Computed values

According to PBEsol on rescaled r²SCAN geometries, cleavage through a sheet of Bi on Si sites in the (100) plane of elemental silicon [Fd3̄m] (1.69 Bi per nm² or 1 per 4 primitive cells of the plane, neutral cell, cut between atomic planes 1.36 Å apart) (remark: not checked against measurements; may be of another magnetic state) has a relaxed ΔW_sep per Bi atom (bulk-to-surface E_seg, negative if embrittling) of -1.87 eV, a relaxed (W_sep − W_sep,pure)/W_sep,pure of -18.9 % and a relaxed cleavage energy (sum over both faces) of 2.17 J/m². At the optB88-vdW//r²SCAN+rVV10 level, the reaction N-H* + Ru(EtCp)(dmpd) → N-Ru(EtCp)* + Hdmpd (Ru(EtCp)(dmpd) = (2,4-dimethylpentadienyl)(ethylcyclopentadienyl)ruthenium) on AlN(0001) with three NH₂ and one NH₃ per four surface Al atoms (1.00 nm² cell) (remark: not checked against measurements; the polar slab has an unscreened field) shows a reaction energy from the separated reactants to the separated products of 0.27 eV. According to ωB97M-V/SMD//B3LYP-D4, the aqueous cleavage of the Si-N bond of Si(OPO(OH)2)(OH)2-NHSiH3 (a cluster model of nitride in phosphoric acid) by water (3 further explicit waters, in pure water, associative path) (remark: this method missed its lab check; ωB97M-V's Si-N barriers are far below those from measured etch rates) has a largest free energy barrier at 25 °C measured from the reactants or any preceding minimum of 32.7 kJ/mol and a log10 of the per-bond transition state theory rate in s⁻¹ at 25 °C in pure H2O of 7.1. According to r²SCAN+rVV10//rev-vdW-DF2, *TaF₅ → *TaF₄ + *F on Al₃Ta(110) (Al-terminated) (remark: the same calculation in rev-vdW-DF2 missed its lab check) has an activation energy from the adsorbed reactant of 0.14 eV and an ETS − E(gas-phase reactant) of -2.43 eV. At the ωB97M-V//ωB97X-D3(BJ) level, gaseous AlCl(NHtBu) (name: (tert-butylamido)chloroaluminium) (remark: not checked against measurements) shows an ionization energy without geometry relaxation of 7.80 eV, an adiabatic ionisation energy to the rearranged cation of 6.41 eV, a vertical EA of 1.29 eV, an EA (adiabatic) of 1.82 eV and a VDE of the anion of 2.25 eV. According to ωB97X-D3(BJ), the gas-phase reaction MoOF4 + Si(OH)(CH3)(OSiH3)2 → MoO(OSi(CH3)(OSiH3)2)F3 + HF (second reactant: a molecular model of a silanol beside a methyl; surface modeled: a low-k organosilicate) (remark: the new group bends back onto the metal, which a surface may not allow) has a length of the newly formed Mo–O bond in the first product of 1.86 Å, a BO_Mayer(Mo–O) of the new bond in product 1 of 1.01 and a Hirshfeld stockholder charge on the first product's molybdenum atom of 1.05 e. At the r2SCAN level, magnesium atom in place of aluminum at the Σ5 [001](210) symmetric tilt grain boundary in L12 Al₃Sc (most stable site, one solute atom per 1.12 nm²) shows a d_min(Mg-Al) at the Mg solute of 2.80 Å, a d_min(Mg-Sc) at the Mg solute of 2.99 Å and a Voronoi cell volume of the Mg solute of 18.2 Å^3. At the r²SCAN+rVV10 level, the reaction CHO2* → CHO* + O* at a full inhibitor layer of HCOOH (bound by HCOOH → CHO2* + ½ H2; 7.4 per nm²) on clean W(110) surface (1.48 nm² cell) (remark: this method missed its lab check on layers' densities and losses; the products may lie far above their lowest places) shows a ΔEr (products adsorbed on the surface) of 1.64 eV. According to ωB97M-V/SMD//B3LYP-D4, the second intermediate along the pathway by which HF breaks the Ge–O bond of Ge(OH)F₂-OGe(OH)₃ (a cluster representing GeO₂) in water (3 further explicit waters, etchant at 1 mol/L, associative path; at this point: adduct) has a Ge-O WBO (bond to leaving group) of 0.58, a charge of the central Ge in Knizia's intrinsic atomic orbital scheme of 1.81 e and a q_IAO(leaving O) of -0.93 e. According to HSE06, interstitial O in amorphous In-Ga-Zn oxide (In:Ga:Zn = 2:1:1) (at a site where it rests at charge 0 as a peroxide ion, with O bonded to In at 2.12 Å, In at 2.22 Å, and O bonded to Zn at 2.01 Å, In at 2.16 Å) (remark: a learned potential made the glass; not checked against measurements, and a related check on crystals missed; the RPA puts such levels lower in energy; one site in one model) has a (2-/0) thermodynamic transition level below the conduction band edge of 0.33 eV. According to r2SCAN, a free-standing 0.48 nm diameter [100] nanowire of RuAl [Pm-3m] (4 atoms per repeat, as Al2Ru2) (remark: a lower magnetic state may have been missed) has a density of states at the Fermi level of 0.770 states/(eV atom). According to LDA on r²SCAN+rVV10 geometries, a free-standing (111) film of 5 cation layers cut from polar orthorhombic (Pca21) HfO2 (polar axis c, at -3% biaxial strain, with 1 × (OH⁻ added on the positive face and H⁺ added on the negative face) per 42 Å² cell) (remark: not checked against measurements; rough, as the bare film leaves this phase) has a H₂O adsorption energy per pair of charges placed on the faces, relative to the clean slab (negative if exothermic) of -2.260 eV.